Q: What does RPBE ΔSCF on r2SCAN+rVV10 geometries give for an F atom (in F5W; bonded to W; F-W 1.87 Å) of the adsorbed product of the step WF6 → WF5* + F* on pristine Pt(111) (coverage 0.94 per nm²) (remark: not checked against measurements; the program warned about the relaxation's electronic state; the product may have lower forms; a charge-transfer final state, so the main line may lie higher)?
A: The F 1s BE shift (after adding the work function of the surface without adsorbates, reference: F attached to W in WF6 vapor) is -4.02 eV.

Task: estimate the r2SCAN ΔSCF on r2SCAN+rVV10 geometries result for an F atom (bonded to H, and to Si of the surface) of intact adsorbed HF on bare β-Si3N4(10-10) (coverage 0.76 per nm²) (remark: not checked against measurements; at best metastable, as a reacted form is lower; less sure, as electrons probably drifted into a level that the hole pulls down).
Answer: E_B(F 1s) − E_B(F 1s, F bonded to H in HF gas) 1.60 eV and F 1s core-level shift minus its initial-state part, relative to F bonded to H in gas-phase HF -2.62 eV

Q: What does r2SCAN ΔSCF on r2SCAN+rVV10 geometries give for an F atom (bonded to Ga, and to Cu of the surface; one of 2 alike) of intact adsorbed GaF3 on pristine Cu(111) (coverage 1.14 per nm²) (remark: not checked against measurements)?
A: The F 1s BE shift (after adding the work function of the surface without adsorbates, reference: F attached to Ga in GaF3 vapor) is -4.65 eV, the F 1s BE shift, initial-state part (adsorbate-free surface WF added, reference: F bonded to Ga in gas-phase GaF3) is -1.21 eV and the electronic relaxation part of the work-function-corrected fluorine 1s XPS shift vs. F attached to Ga in GaF3 vapour (Φ of the adsorbate-free surface added) is -3.44 eV.

Task: estimate the all-electron r2SCAN ΔSCF on r2SCAN+rVV10 geometries result for an F atom (bonded to C; one of 3 alike) of gaseous trifluoroacetic acid (CF3COOH) (isolated molecule).
Answer: E_B(F 1s) − E_B(F 1s, F bonded to H in HF gas) 0.27 eV

Q: What does r2SCAN ΔSCF give for the complex formed by a Li-on-Ga substitution and a F-on-O substitution in β-gallia in #12 (charge -1, on the O site with 3 Ga at 1.84 to 1.94 Å and the Ga site with 4 O at 1.84 to 1.87 Å, atom: F with 1 Li at 1.98 Å, 2 Ga at 2.01 Å and 1 O at 2.56 Å, part of the defect) (remark: such values missed their lab check, which had only other elements)?
A: The F 1s XPS chemical shift vs. F on the O site (q = +1) is -1.38 eV, the initial-state component of the F 1s XPS chemical shift, referenced to fluorine substituting for oxygen in the +1 charge state is -1.56 eV and the final-state contribution to the F 1s core-level shift relative to F on the O site in charge state +1 is 0.18 eV.

Q: What does r2SCAN ΔSCF on r2SCAN+rVV10 geometries give for an F atom (bonded to Cl; accepting an H bond from O) of intact adsorbed ClF3 on hydroxylated (0001) slab of wurtzite ZnO (bridging OH: 5.6 nm⁻²) (coverage 0.92 per nm²) (remark: not checked against measurements; the slab has an unscreened polarization field; partly dissociated, with a bond stretched by over 18%; at best metastable, as a reacted form is lower; a bond of the surface opens; less sure, as electrons probably drifted into a level that the hole pulls down)?
A: The F 1s core-level shift relative to F bonded to Cl in gas-phase ClF3 (heavy-atom neighbor at 1.61 Å) is -8.23 eV and the final-state (screening) part of the F 1s shift (relative to F bonded to Cl in gaseous ClF3, 1.61 Å from its heavy neighbour) is -2.32 eV.

Task: estimate the HSE06 ΔSCF on r2SCAN+rVV10 geometries result for an F atom (in F5W; bonded to W, and to In of the surface; one of 2 alike) of the adsorbed product of the step O-H* + WF6 → O-WF5* + HF on bixbyite-phase In2O3(111) after hydroxylation, with 3.4 OH/nm² in bridging positions (coverage 0.56 per nm²) (remark: not checked against measurements; the product may have lower forms).
Answer: E_B(F 1s) − E_B(F 1s, F bonded to W in WF6 gas) -3.03 eV

Task: estimate the r2SCAN ΔSCF result for the complex formed by the O vacancy and a F-on-O substitution in zircon (ZrSiO4) (charge +1, atom: F with 1 Si at 1.78 Å and 2 Zr at 2.28 to 2.48 Å, part of the defect) (remark: such values missed their lab check, which had only other elements).
Answer: F 1s XPS chemical shift vs. F on the O site (q = +1) -1.11 eV, initial-state component of the F 1s XPS chemical shift, referenced to fluorine substituting for oxygen in the +1 charge state -0.70 eV and final-state contribution to the F 1s core-level shift relative to F on the O site in charge state +1 -0.41 eV

Q: What does r2SCAN ΔSCF give for the complex formed by a Hf-on-Zr substitution and a F-on-O substitution in monoclinic zirconium oxide (charge +1, on the O site with 3 Zr at 2.05 to 2.16 Å, atom: F with 1 Hf at 2.15 Å, 2 Zr at 2.21 to 2.31 Å and 6 O at 2.51 to 2.78 Å, part of the defect) (remark: such values missed their lab check, which had only other elements)?
A: The F 1s XPS chemical shift vs. F on the O site (q = +1) is 0.02 eV, the initial-state component of the F 1s XPS chemical shift, referenced to fluorine substituting for oxygen in the +1 charge state is 0.00 eV and the final-state contribution to the F 1s core-level shift relative to F on the O site in charge state +1 is 0.02 eV.

Task: estimate the PBEsol ΔSCF on r2SCAN+rVV10 geometries result for an F atom (bonded to Ti, and to Ru of the surface; one of 2 alike) of intact adsorbed TiF4 on (0001) face of ruthenium with 25% of its hcp hollows filled by oxygen in a 2×2 superstructure (coverage 0.99 per nm²) (remark: not checked against measurements; a bond of the surface opens).
Answer: F 1s BE shift (after adding the work function of the surface without adsorbates, reference: F attached to Ti in TiF4 vapor) -3.73 eV

Q: What does PBEsol ΔSCF on r2SCAN geometries give for the complex formed by an interstitial H atom and a F-on-O substitution in tetragonal stannous oxide (charge 0, atom: F with 2 Sn at 2.15 Å and 2 O at 2.78 Å, part of the defect) (remark: such values missed their lab check, which had only other elements)?
A: The F 1s XPS chemical shift vs. F on the O site (q = +1) is -0.84 eV.

Q: What does HSE06 ΔSCF on r2SCAN+rVV10 geometries give for an F atom (in F5Mo; bonded to Mo; F-Mo 1.82 Å; one of 3 alike) of reacted MoF6 (split into F5Mo (on O and Sn) and F (on Sn)) on pristine (110) facet of rutile-type SnO2 (coverage 0.78 per nm²) (remark: not checked against measurements; other products may be lower; less sure, as electrons probably drifted into a level that the hole pulls down)?
A: The E_B(F 1s) − E_B(F 1s, F bonded to Mo in MoF6 gas) is -1.10 eV.

Q: What does HSE06 ΔSCF on r2SCAN geometries give for Y on Ca's site next to a vacancy of F in CaF2 in Fm-3m (charge 0, atom: F with 1 Y at 2.32 Å and 3 Ca at 2.40 to 2.41 Å, 2.3 Å from the defect) (remark: such values missed their lab check, which had only other elements)?
A: The F 1s core-level shift relative to the perfect crystal is 0.23 eV.

Q: What does r2SCAN ΔSCF on r2SCAN+rVV10 geometries give for an F atom (bonded to Cl; accepting an H bond from N; one of 3 alike) of intact adsorbed ClF3 on NH2/H-terminated Si(100)-(2×1) (one of each per dimer, all NH2 on the same side of the dimer row) (coverage 0.85 per nm²) (remark: not checked against measurements; at best metastable, as a reacted form is lower; less sure, as electrons probably drifted into a level that the hole pulls down)?
A: The F 1s BE shift from the 3-atom average of F bonded to Cl in gas-phase ClF3 is -4.94 eV and the core-hole screening (final-state) term of the F 1s shift relative to F bonded to Cl in gaseous ClF3, a 3-atom average is -2.48 eV.

Task: estimate the r2SCAN ΔSCF result for the complex formed by a Mg-on-Si substitution and a F-on-C substitution in 4H-carborundum (4H polytype, charge -1, on the C site with 4 Si at 1.89 Å and the Si site with 4 C at 1.89 to 1.90 Å, atom: F with 1 Si at 1.64 Å and 1 Mg at 1.90 Å, part of the defect) (remark: such values missed their lab check, which had only other elements).
Answer: F 1s XPS chemical shift vs. F on the C site (q = +1) -1.21 eV, initial-state component of the F 1s XPS chemical shift, referenced to fluorine substituting for carbon in the +1 charge state -1.56 eV and final-state contribution to the F 1s core-level shift relative to F on the C site in charge state +1 0.35 eV

Task: estimate the PBEsol ΔSCF on r2SCAN+rVV10 geometries result for an F atom (bonded to La of the surface; accepting 3 H bonds from O) of reacted HF (split into F (on La) and H (on O)) on hydroxylated (0001) surface of hexagonal La2O3 with 10.0 OH groups per nm² (coverage 0.83 per nm²) (remark: not checked against measurements; one of several forms of this termination; the surface is metastable, as it has a lower form; other products may be lower; a little less sure, as it converged slowly).
Answer: E_B(F 1s) − E_B(F 1s, F bonded to H in HF gas) -6.99 eV